Calculated properties

## AlMe3 adsorbed on β-Si3N4(10-10) with 4.5 NH2 and 4.5 NH per nm², coverage 0.76 per nm², intact
r2SCAN+rVV10 results
shortest bond length between an Al atom of the adsorbate and an N atom of the surface: 2.03 angstrom
largest adsorption-induced change in Al-C bond length: 0.056 angstrom

## AlCl3 on NH-terminated TiN(111), with 1 ML NH in the next-layer N sites, coverage 1.08 per nm², intact
r2SCAN+rVV10 results
remark: an idealized termination; a bond of the surface opens
shortest bond length between an Al atom of the adsorbate and an N atom of the surface: 1.86 angstrom
smallest H-acceptor separation among surface-donated N-H···Cl hydrogen bonds: 2.30 angstrom
largest adsorption-induced change in Al-Cl bond length: 0.115 angstrom

## AlMe3 adsorbed on a free monolayer of h-BN, coverage 0.74 per nm², intact
r2SCAN+rVV10 results
shortest bond length between an Al atom of the adsorbate and an N atom of the surface: 2.47 angstrom
largest adsorption-induced change in Al-C bond length: 0.014 angstrom

## AlCl3 on NH2/H-terminated GaN(10-10), one NH2 per top Ga and one H per top N, coverage 1.01 per nm², intact
r2SCAN+rVV10 results
shortest bond length between an Al atom of the adsorbate and an N atom of the surface: 1.95 angstrom
smallest H-acceptor separation among surface-donated N-H···Cl hydrogen bonds: 2.37 angstrom
largest adsorption-induced change in Al-Cl bond length: 0.317 angstrom